Computed values

DD-PBE0 on HSE06 geometries predicts that a Co_Al center in sapphire (alumina) (charge -2, spin 1, about C3 symmetry, nucleus: Co with 6 O at 2.04 to 2.18 Å, part of the defect and with the most spin) (remark: not checked against measurements) has a ⁵⁹Co nuclear quadrupole coupling constant of 6.07 MHz.